{"compound": "AgGaI4 (silver gallium iodide)", "space_group": "I-4", "method": "r2SCAN shifted to the HSE06 gap+SOC", "direct-transition absorption onset at α = 1 × 10⁴ cm⁻¹ [eV]": 3.07, "computed absorption onset energy minus bandgap [eV]": 0.03, "direct-transition absorption onset at α = 10 × 10⁴ cm⁻¹ [eV]": 3.40, "optical absorption coefficient for vertical transitions at a wavelength of 589 nm [per μm]": 0.00, "ideal solar cell efficiency for a 0.5 μm thick absorber with direct absorption only [%]": 3.7}
{"compound": "Cs3CeY2S6 (cesium cerium yttrium sulfide)", "space_group": "C2/m", "method": "r2SCAN+rVV10 shifted to the HSE06 gap", "direct-transition absorption onset at α = 1 × 10⁴ cm⁻¹ [eV]": 3.21, "computed absorption onset energy minus bandgap [eV]": 0.43, "direct-transition absorption onset at α = 10 × 10⁴ cm⁻¹ [eV]": 5.27, "optical absorption coefficient for vertical transitions at a wavelength of 589 nm [per μm]": 0.00, "ideal solar cell efficiency for a 0.5 μm thick absorber with direct absorption only [%]": 3.2}
{"compound": "C22H24S2", "space_group": "P-1", "method": "r2SCAN+rVV10 shifted to the HSE06 gap", "direct-transition absorption onset at α = 1 × 10⁴ cm⁻¹ [eV]": 3.36, "computed absorption onset energy minus bandgap [eV]": 0.00, "direct-transition absorption onset at α = 10 × 10⁴ cm⁻¹ [eV]": 3.37, "optical absorption coefficient for vertical transitions at a wavelength of 589 nm [per μm]": 0.00, "ideal solar cell efficiency for a 0.5 μm thick absorber with direct absorption only [%]": 1.8}
{"compound": "Li3LuBr6 (lithium lutetium bromide)", "space_group": "C2", "method": "r2SCAN+rVV10 shifted to the HSE06 gap", "direct-transition absorption onset at α = 1 × 10⁴ cm⁻¹ [eV]": 5.95, "computed absorption onset energy minus bandgap [eV]": 0.25, "direct-transition absorption onset at α = 10 × 10⁴ cm⁻¹ [eV]": 6.15, "optical absorption coefficient for vertical transitions at a wavelength of 589 nm [per μm]": 0.00, "ideal solar cell efficiency for a 0.5 μm thick absorber with direct absorption only [%]": 0.0}
{"compound": "FrCeS2O8", "space_group": "P-3", "method": "r2SCAN+U shifted to the HSE06 gap", "direct-transition absorption onset at α = 1 × 10⁴ cm⁻¹ [eV]": 6.61, "computed absorption onset energy minus bandgap [eV]": 1.69, "direct-transition absorption onset at α = 10 × 10⁴ cm⁻¹ [eV]": 8.26, "optical absorption coefficient for vertical transitions at a wavelength of 589 nm [per μm]": 0.00, "ideal solar cell efficiency for a 0.5 μm thick absorber with direct absorption only [%]": 0.0}
{"compound": "CsSrVBr6 (cesium strontium vanadium bromide)", "space_group": "P312", "method": "r2SCAN+U+rVV10 shifted to the HSE06 gap", "direct-transition absorption onset at α = 1 × 10⁴ cm⁻¹ [eV]": 2.93, "computed absorption onset energy minus bandgap [eV]": 0.15, "direct-transition absorption onset at α = 10 × 10⁴ cm⁻¹ [eV]": 4.94, "optical absorption coefficient for vertical transitions at a wavelength of 589 nm [per μm]": 0.00, "ideal solar cell efficiency for a 0.5 μm thick absorber with direct absorption only [%]": 3.5}
{"compound": "NaAgMoO4 (sodium silver molybdenum oxide)", "space_group": "Pnma", "method": "r2SCAN shifted to the HSE06 gap", "direct-transition absorption onset at α = 1 × 10⁴ cm⁻¹ [eV]": 4.49, "computed absorption onset energy minus bandgap [eV]": 0.57, "direct-transition absorption onset at α = 10 × 10⁴ cm⁻¹ [eV]": 4.63, "optical absorption coefficient for vertical transitions at a wavelength of 589 nm [per μm]": 0.00, "ideal solar cell efficiency for a 0.5 μm thick absorber with direct absorption only [%]": 0.0}
{"compound": "C12H32Cl2CuN4O8", "space_group": "P-1", "method": "r2SCAN+rVV10 shifted to the HSE06 gap", "direct-transition absorption onset at α = 1 × 10⁴ cm⁻¹ [eV]": 4.86, "computed absorption onset energy minus bandgap [eV]": 1.42, "direct-transition absorption onset at α = 10 × 10⁴ cm⁻¹ [eV]": 4.90, "optical absorption coefficient for vertical transitions at a wavelength of 589 nm [per μm]": 0.00, "ideal solar cell efficiency for a 0.5 μm thick absorber with direct absorption only [%]": 0.0}
{"compound": "BaCm2F8", "space_group": "C2/m", "method": "r2SCAN shifted to the HSE06 gap", "direct-transition absorption onset at α = 1 × 10⁴ cm⁻¹ [eV]": 7.31, "computed absorption onset energy minus bandgap [eV]": 0.15, "direct-transition absorption onset at α = 10 × 10⁴ cm⁻¹ [eV]": 7.65, "optical absorption coefficient for vertical transitions at a wavelength of 589 nm [per μm]": 0.00, "ideal solar cell efficiency for a 0.5 μm thick absorber with direct absorption only [%]": 0.0}
{"compound": "Na2NpTiO6 (sodium neptunium titanium oxide)", "space_group": "P4mm", "method": "r2SCAN shifted to the HSE06 gap", "direct-transition absorption onset at α = 1 × 10⁴ cm⁻¹ [eV]": 4.09, "computed absorption onset energy minus bandgap [eV]": 0.63, "direct-transition absorption onset at α = 10 × 10⁴ cm⁻¹ [eV]": 4.20, "optical absorption coefficient for vertical transitions at a wavelength of 589 nm [per μm]": 0.00, "ideal solar cell efficiency for a 0.5 μm thick absorber with direct absorption only [%]": 0.1}
{"compound": "Gd3GaS6 (gadolinium gallium sulfide)", "space_group": "Cmc21", "method": "r2SCAN shifted to the HSE06 gap", "direct-transition absorption onset at α = 1 × 10⁴ cm⁻¹ [eV]": 3.21, "computed absorption onset energy minus bandgap [eV]": 0.17, "direct-transition absorption onset at α = 10 × 10⁴ cm⁻¹ [eV]": 3.54, "optical absorption coefficient for vertical transitions at a wavelength of 589 nm [per μm]": 0.00, "ideal solar cell efficiency for a 0.5 μm thick absorber with direct absorption only [%]": 2.7}
{"compound": "Ni(IO3)2 (nickel iodate)", "space_group": "P21", "method": "r2SCAN shifted to the HSE06 gap", "direct-transition absorption onset at α = 1 × 10⁴ cm⁻¹ [eV]": 4.44, "computed absorption onset energy minus bandgap [eV]": 0.09, "direct-transition absorption onset at α = 10 × 10⁴ cm⁻¹ [eV]": 5.02, "optical absorption coefficient for vertical transitions at a wavelength of 589 nm [per μm]": 0.00, "ideal solar cell efficiency for a 0.5 μm thick absorber with direct absorption only [%]": 0.0}
{"compound": "KLiTcF6", "space_group": "P-31c", "method": "r2SCAN shifted to the HSE06 gap", "direct-transition absorption onset at α = 1 × 10⁴ cm⁻¹ [eV]": 5.94, "computed absorption onset energy minus bandgap [eV]": 1.46, "direct-transition absorption onset at α = 10 × 10⁴ cm⁻¹ [eV]": 7.44, "optical absorption coefficient for vertical transitions at a wavelength of 589 nm [per μm]": 0.00, "ideal solar cell efficiency for a 0.5 μm thick absorber with direct absorption only [%]": 0.0}
{"compound": "KTlAl2Br8 (potassium thallium aluminum bromide)", "space_group": "R-3", "method": "r2SCAN shifted to the HSE06 gap+SOC", "direct-transition absorption onset at α = 1 × 10⁴ cm⁻¹ [eV]": 4.93, "computed absorption onset energy minus bandgap [eV]": 0.03, "direct-transition absorption onset at α = 10 × 10⁴ cm⁻¹ [eV]": 5.03, "optical absorption coefficient for vertical transitions at a wavelength of 589 nm [per μm]": 0.00, "ideal solar cell efficiency for a 0.5 μm thick absorber with direct absorption only [%]": 0.0}
{"compound": "CsK2NbO4 (cesium potassium niobium oxide)", "space_group": "I-42m", "method": "r2SCAN shifted to the HSE06 gap", "direct-transition absorption onset at α = 1 × 10⁴ cm⁻¹ [eV]": 6.03, "computed absorption onset energy minus bandgap [eV]": 0.58, "direct-transition absorption onset at α = 10 × 10⁴ cm⁻¹ [eV]": 6.65, "optical absorption coefficient for vertical transitions at a wavelength of 589 nm [per μm]": 0.00, "ideal solar cell efficiency for a 0.5 μm thick absorber with direct absorption only [%]": 0.0}
{"compound": "K2PbCl8 (potassium lead chloride)", "space_group": "C2/m", "method": "r2SCAN+rVV10 shifted to the HSE06 gap", "direct-transition absorption onset at α = 1 × 10⁴ cm⁻¹ [eV]": 2.88, "computed absorption onset energy minus bandgap [eV]": 0.10, "direct-transition absorption onset at α = 10 × 10⁴ cm⁻¹ [eV]": 3.03, "optical absorption coefficient for vertical transitions at a wavelength of 589 nm [per μm]": 0.00, "ideal solar cell efficiency for a 0.5 μm thick absorber with direct absorption only [%]": 5.6}
{"compound": "Bi3KO4Br2", "space_group": "Amm2", "method": "r2SCAN shifted to the HSE06 gap+SOC", "direct-transition absorption onset at α = 1 × 10⁴ cm⁻¹ [eV]": 3.30, "computed absorption onset energy minus bandgap [eV]": 0.47, "direct-transition absorption onset at α = 10 × 10⁴ cm⁻¹ [eV]": 3.60, "optical absorption coefficient for vertical transitions at a wavelength of 589 nm [per μm]": 0.00, "ideal solar cell efficiency for a 0.5 μm thick absorber with direct absorption only [%]": 1.9}
{"compound": "Na2H2P2O7·6H2O", "space_group": "C2/c", "method": "r2SCAN+rVV10 shifted to the HSE06 gap", "direct-transition absorption onset at α = 1 × 10⁴ cm⁻¹ [eV]": 7.75, "computed absorption onset energy minus bandgap [eV]": 0.44, "direct-transition absorption onset at α = 10 × 10⁴ cm⁻¹ [eV]": 8.90, "optical absorption coefficient for vertical transitions at a wavelength of 589 nm [per μm]": 0.00, "ideal solar cell efficiency for a 0.5 μm thick absorber with direct absorption only [%]": 0.0}
{"compound": "PbCrSn2Cl8 (lead chromium tin chloride)", "space_group": "P-1", "method": "r2SCAN+U+rVV10 shifted to the HSE06 gap", "direct-transition absorption onset at α = 1 × 10⁴ cm⁻¹ [eV]": 3.67, "computed absorption onset energy minus bandgap [eV]": 0.83, "direct-transition absorption onset at α = 10 × 10⁴ cm⁻¹ [eV]": 4.84, "optical absorption coefficient for vertical transitions at a wavelength of 589 nm [per μm]": 0.00, "ideal solar cell efficiency for a 0.5 μm thick absorber with direct absorption only [%]": 0.8}
{"compound": "C32H28Br2CuN4", "space_group": "P-1", "method": "r2SCAN+rVV10 shifted to the HSE06 gap", "direct-transition absorption onset at α = 1 × 10⁴ cm⁻¹ [eV]": 3.40, "computed absorption onset energy minus bandgap [eV]": 0.62, "direct-transition absorption onset at α = 10 × 10⁴ cm⁻¹ [eV]": 3.81, "optical absorption coefficient for vertical transitions at a wavelength of 589 nm [per μm]": 0.00, "ideal solar cell efficiency for a 0.5 μm thick absorber with direct absorption only [%]": 2.7}
{"compound": "Cs2Hg2UCl6 (cesium mercury uranium chloride)", "space_group": "C2/m", "method": "r2SCAN+rVV10 shifted to the HSE06 gap", "direct-transition absorption onset at α = 1 × 10⁴ cm⁻¹ [eV]": 3.92, "computed absorption onset energy minus bandgap [eV]": 0.96, "direct-transition absorption onset at α = 10 × 10⁴ cm⁻¹ [eV]": 4.08, "optical absorption coefficient for vertical transitions at a wavelength of 589 nm [per μm]": 0.00, "ideal solar cell efficiency for a 0.5 μm thick absorber with direct absorption only [%]": 0.6}
{"compound": "Li2BeI4", "space_group": "I-42m", "method": "r2SCAN+rVV10 shifted to the HSE06 gap", "direct-transition absorption onset at α = 1 × 10⁴ cm⁻¹ [eV]": 5.67, "computed absorption onset energy minus bandgap [eV]": 0.37, "direct-transition absorption onset at α = 10 × 10⁴ cm⁻¹ [eV]": 6.07, "optical absorption coefficient for vertical transitions at a wavelength of 589 nm [per μm]": 0.00, "ideal solar cell efficiency for a 0.5 μm thick absorber with direct absorption only [%]": 0.0}
{"compound": "Mg2TiSnO6", "space_group": "R3", "method": "r2SCAN shifted to the HSE06 gap", "direct-transition absorption onset at α = 1 × 10⁴ cm⁻¹ [eV]": 5.06, "computed absorption onset energy minus bandgap [eV]": 0.17, "direct-transition absorption onset at α = 10 × 10⁴ cm⁻¹ [eV]": 5.24, "optical absorption coefficient for vertical transitions at a wavelength of 589 nm [per μm]": 0.00, "ideal solar cell efficiency for a 0.5 μm thick absorber with direct absorption only [%]": 0.0}
{"compound": "LuYO3 (lutetium yttrium oxide)", "space_group": "P63/mmc", "method": "r2SCAN shifted to the HSE06 gap", "direct-transition absorption onset at α = 1 × 10⁴ cm⁻¹ [eV]": 5.29, "computed absorption onset energy minus bandgap [eV]": 0.48, "direct-transition absorption onset at α = 10 × 10⁴ cm⁻¹ [eV]": 6.45, "optical absorption coefficient for vertical transitions at a wavelength of 589 nm [per μm]": 0.00, "ideal solar cell efficiency for a 0.5 μm thick absorber with direct absorption only [%]": 0.0}